compound; space group; system; functional; remark; result
the Σ9 (221) twin boundary in B20 CoSi; -; -; DFT-r2SCAN; "not checked against measurements; r2SCAN probably overstates its magnetism"; ideal work of separation 3.48 J/m^2
Gd in place of Zr at the 180° domain wall on (010) in polar orthorhombic (Pca21) ZrO2; -; with the tetragonal pattern kept and the polar layers in register, charge -1, defect at (0, 0, 0) of the non-polar parent's cell, one defect per 54 Å² of wall; LDA on r²SCAN+rVV10 geometries; "not checked against measurements; the wall slides freely from some places; uncorrected for its images' field, which can attract the wall"; E_b to the domain wall (positive if attractive) 0.236 eV
amorphous phase of In-Ga-Zn-O with 1:3:2 cation stoichiometry; -; Ga atom (bonded to 5 O at 1.84 to 2.08 Å) (the higher in coupling of 2 such), pristine, quenched model 3; r²SCAN with semicore states; "such values missed their lab check; a learned potential made the glass"; C_Q (e²qQ/h) of ⁷¹Ga -10.9 MHz
amorphous InGaZnO4 quenched at 270 K/ps; -; "Ga atom (bonded to 4 O; 3.17 Å from the defect) at interstitial H (charge -1; as H on metal; nearest metals In at 1.8 Å, Zn at 2.0 Å, Zn at 2.5 Å, Ga at 3.2 Å and Zn at 3.2 Å)"; LAK on r²SCAN geometries; "such values missed their lab check; a learned potential made the glass; usually not the lowest form at this charge; includes a lasting rearrangement of the glass"; C_Q (e²qQ/h) of ⁷¹Ga 15.8 MHz
Ga–As bond cleavage in Ga(OH)2(H2O)-AsH2 (a cluster model of GaAs) by H3PO4 in aqueous solution; -; pathway with the entering group first bound to the metal, at 1 M etchant with 3 more explicit waters; ωB97M-V/SMD//B3LYP-D4; "this method missed its lab check; in ωB97M-V/SMD it lies below a neighboring minimum, so is no barrier from that side; includes the metal's uptake of water; the metal may hold too few waters"; free energy of the third transition state (Ga-As bond breaking) with respect to the isolated reactants at 25 °C -4.9 kJ/mol
dissociation of gaseous Si(CF3)Cl⁺ into Si(CF3) and Cl⁺; -; -; ωB97M-V//ωB97X-D3(BJ); not checked against measurements; 0 K dissociation energy 8.05 eV
aluminum; Fm-3m; N_i–N_i defect pair, supercell of 108 sites, d(N–N) = 2.55 Å, 2 host neighbors in common, CN(N–Al) = 4 each; DFT-r2SCAN; -; "V_rel(pair) − ΣV_rel(isolated defects) 1.1 Å3; maximum displacement d_max of the host atoms 0.23 Å; QTAIM atomic charge q(N) -2.44 e; closest N-Al contact 1.81 Å"
Pd adatom on a free-standing 1T-SnS2 monolayer with a nearest-neighbour S divacancy across the layer, one vacancy in the top and one in the bottom face; -; saddle-point geometry for through-sheet diffusion; r²SCAN+rVV10; -; energy required to deform the sheet 0.98 eV
an isolated pair of neutral H and F atoms; -; lowest electronic state found, relative to the separate atoms; scalar-relativistic MP2; not checked against measurements; "V(r = 0.6 Å) 1.421 eV; V(r = 0.7 Å) -3.595 eV; V(r = 0.8 Å) -5.632 eV"
zinc-blende InP; F-43m; interstitial K; DFT-HSE06; "a lower state may be missing; this method missed its lab check"; "upper limit of the stable charge-state range 1 e; lowest value of q among the stable charge states 0.00 e"
a-SiO2 (4.1 OH/nm²); -; "band of the wag of CH2 bonded to C and N (mixed with the umbrella of CH3 bonded to C; 2 modes per cell) at the reacting site before the step O-H* + O-Hf(NEtMe)3* → (O)2Hf(NEtMe)2* + HNEtMe (earlier: Hf(NEtMe)4 binds at O-H and loses NEtMe as HNEtMe), lateral cell size 1.5 nm²"; r²SCAN+rVV10; one small patch, and a learned potential made the glass; share of the assigned vibration in the band 61 %
antipolar orthorhombic (Pbca) Hf0.5Zr0.5O2 with Y on 12.5% of the cation sites and Nb on 12.5% of the cation sites; -; stress-free, one quasi-random Hf12Zr12Y4Nb4O64 cell; HSE06 on r²SCAN+rVV10 geometries; not checked against measurements; ΔE relative to the polar Pca2_1 phase -5.2 meV per formula unit
InSb; F-43m; Bi on Sb's site at the intrinsic stacking fault on (111), charge 0; HSE06 on r²SCAN geometries (VASP); not checked against measurements; "segregation energy at the site closest to the fault plane (negative = bound) -0.003 eV; E_seg at the most stable site near the fault, negative for binding -0.006 eV"
gas-phase dissociative electron attachment e⁻ + ZnMe2(NMe3) → ZnMe(NMe3)⁻ (as loosely held pieces) + CH3; -; -; r²SCAN-D4//ωB97X-D3(BJ); not checked against measurements; E_th (thermochemical, 0 K) 2.46 eV
gas-phase reaction SiH3(iBu) → SiH4 + Me2C=CH2; -; -; r²SCAN-D4//PBE0-D3(BJ); not checked against measurements; reaction enthalpy at 298 K 102.1 kJ/mol
Cl substituting for Ni at the coincidence interface of NiAl(110) with bcc Ta(110); -; preferred site, one solute per 0.70 nm², interface cell of 2:3 surface cells, relative rotation 0°, strain applied to Ta 0.1% and 0.1%; DFT-r2SCAN; an idealized interface, with no sites tried inside the Ta; "shortest Cl–Ta interatomic distance involving the solute 2.33 Å; shortest Cl–Al interatomic distance involving the solute 2.54 Å; shortest Cl–Ni interatomic distance involving the solute 2.83 Å; atoms-in-molecules (AIM) charge of the Cl solute atom -1.05 e; Voronoi volume V_V of solute Cl 15.2 Å3"